Simulation summary

| compound | space group | system | theory | total magnetic moment change ΔM upon vacancy formation [Bohr magnetons] |
|---|---|---|---|---|
| Sr$_{2}$HfS$_{4}$ | Pbca | V$_\text{S}^{0}$ | DFT (r2SCAN) | 0.00 |